anatase titanium dioxide (I4$_{1}$/amd), Mn-for-Ti substitution (Mn$_{Ti}$) / r2SCAN with HSE06 band edges (remark: this method missed its lab check on levels) / ZPL position for hole capture by a center of charge -1 2.74 eV / Franck-Condon shift d$_{FC}$ for capture of a hole by a center of charge -1 0.81 eV / mean phonon energy ħω for hole capture at q = -1 85 meV / Huang–Rhys factor (lower bound) for hole capture in the -1 charge state 9.6 / classical hole capture barrier (q = -1) 1.14 eV / full width at half maximum of the emission band at 300 K for hole capture at charge -1 0.64 eV
sinoite (disilicon dinitride oxide), Cr-for-Si substitution (Cr$_{Si}$) / r2SCAN with HSE06 band edges (remark: this method missed its lab check on levels) / ZPL position for hole capture by a center of charge -1 3.73 eV / Franck-Condon shift d$_{FC}$ for capture of a hole by a center of charge -1 1.11 eV / mean phonon energy ħω for hole capture at q = -1 87 meV / Huang–Rhys factor (lower bound) for hole capture in the -1 charge state 12.7 / classical hole capture barrier (q = -1) 1.56 eV / full width at half maximum of the emission band at 300 K for hole capture at charge -1 0.76 eV
ZnInGaO4 (R3m), Ba on Zn's site / r2SCAN with HSE06 band edges + a polaron self-interaction correction / zero-phonon line for electron capture in charge state +1 2.62 eV / lattice reorganization energy λ (e⁻ capture, initial q = +1) 0.85 eV / average phonon energy for electron capture in charge state +1 43 meV / lower bound to the Huang-Rhys S factor for electron capture at a centre in charge state +1 19.8 / classical activation energy for non-radiative electron capture by a centre of charge +1 0.92 eV / emission FWHM at 300 K for electron capture in charge state +1 0.55 eV
beta-gallium oxide, Cr-for-Ga substitution (Cr$_{Ga}$), at the 4i position with 6 O nearest neighbours at 2.00 Å on average / r2SCAN with HSE06 band edges (remark: this method missed its lab check on levels) / zero-phonon line for electron capture in charge state +1 2.51 eV / lattice reorganization energy λ (e⁻ capture, initial q = +1) 0.83 eV / average phonon energy for electron capture in charge state +1 82 meV / lower bound to the Huang-Rhys S factor for electron capture at a centre in charge state +1 10.1 / classical activation energy for non-radiative electron capture by a centre of charge +1 0.85 eV / emission FWHM at 300 K for electron capture in charge state +1 0.64 eV
MgO (Fm-3m), Zr on Mg's site / DD-RSH-CAM / ZPL position for hole capture by a center of charge +1 6.24 eV / Franck-Condon shift d$_{FC}$ for capture of a hole by a center of charge +1 1.35 eV / mean phonon energy ħω for hole capture at q = +1 83 meV / Huang–Rhys factor (lower bound) for hole capture in the +1 charge state 16.3 / classical hole capture barrier (q = +1) 4.46 eV / emission peak energy for radiative hole capture in charge state +1 4.90 eV
zinc-blende CdS (F-43m), interstitial Co / HSE (remark: a lower state may be missing; this method missed its lab check on levels) / ZPL position for hole capture by a center of charge +1 1.45 eV / Franck-Condon shift d$_{FC}$ for capture of a hole by a center of charge +1 0.58 eV / mean phonon energy ħω for hole capture at q = +1 27 meV / Huang–Rhys factor (lower bound) for hole capture in the +1 charge state 21.1 / classical hole capture barrier (q = +1) 0.34 eV / emission peak energy for radiative hole capture in charge state +1 0.88 eV
hexagonal boron nitride, Ba-for-B substitution (Ba$_{B}$) / r2SCAN+rVV10 with HSE06 band edges + a polaron self-interaction correction (remark: this method missed its lab check on levels) / zero-phonon line for electron capture in charge state 0 2.80 eV / lattice reorganization energy λ (e⁻ capture, initial q = 0) 0.68 eV / average phonon energy for electron capture in charge state 0 105 meV / classical activation energy for non-radiative electron capture by a centre of charge 0 1.66 eV / emission FWHM at 300 K for electron capture in charge state 0 0.64 eV
cuprite cuprous oxide, Ta-for-Cu substitution (Ta$_{Cu}$) / HSE (remark: a charge may not be stable) / ZPL position for hole capture by a center of charge 0 1.20 eV / Franck-Condon shift d$_{FC}$ for capture of a hole by a center of charge 0 1.08 eV / mean phonon energy ħω for hole capture at q = 0 10 meV / Huang–Rhys factor (lower bound) for hole capture in the 0 charge state 106.0 / classical hole capture barrier (q = 0) 0.00 eV
zinc-blende Ge$_{0.5}$Si$_{0.5}$, Ni-for-Si substitution (Ni$_{Si}$) / r2SCAN with HSE06 band edges (remark: this method missed its lab check on levels) / ZPL position for hole capture by a center of charge -1 0.57 eV
rutile tin dioxide (P4$_{2}$/mnm), Ag in an interstitial position (Ag$_{i}$) / HSE (remark: a lower state may be missing; this method missed its lab check on levels) / zero-phonon line for electron capture in charge state +2 1.61 eV / lattice reorganization energy λ (e⁻ capture, initial q = +2) 1.12 eV / average phonon energy for electron capture in charge state +2 58 meV / classical activation energy for non-radiative electron capture by a centre of charge +2 0.05 eV
bixbyite yttrium oxide, Ga-for-Y substitution (Ga$_{Y}$), at the 8a Wyckoff position with 6 O nearest neighbours, average distance 2.28 Å / r2SCAN with HSE06 band edges / ZPL position for hole capture by a center of charge -2 4.30 eV / Franck-Condon shift d$_{FC}$ for capture of a hole by a center of charge -2 1.50 eV / mean phonon energy ħω for hole capture at q = -2 40 meV / Huang–Rhys factor (lower bound) for hole capture in the -2 charge state 37.4 / classical hole capture barrier (q = -2) 1.31 eV / full width at half maximum of the emission band at 300 K for hole capture at charge -2 0.72 eV
YAl$_{3}$N$_{4}$ (Cm), B in an interstitial position (B$_{i}$), atomically ordered alloy / HSE (remark: a lower state may be missing; a charge may not be stable; this method missed its lab check on levels) / ZPL position for hole capture by a center of charge 0 3.13 eV / Franck-Condon shift d$_{FC}$ for capture of a hole by a center of charge 0 1.20 eV / mean phonon energy ħω for hole capture at q = 0 84 meV / Huang–Rhys factor (lower bound) for hole capture in the 0 charge state 14.2 / classical hole capture barrier (q = 0) 0.78 eV / emission peak energy for radiative hole capture in charge state 0 1.94 eV